[SevenNet-0 (machine-learned potential)] tetragonal Ru7Ir (I4/mmm): lowest optical phonon at the zone centre (negative if imaginary) = -130.0 cm⁻¹
[MACE-MPA-0 (machine-learned potential)] CsAgO2 (Pmmm): volume = 20.4 Å³ per atom
[TPSS] Cs3KAg2As2 (Pm): formation energy = -0.34 eV per atom
[DFT (r2SCAN)] monoclinic SnPbSSe (P2/m): formation energy = -0.52 eV per atom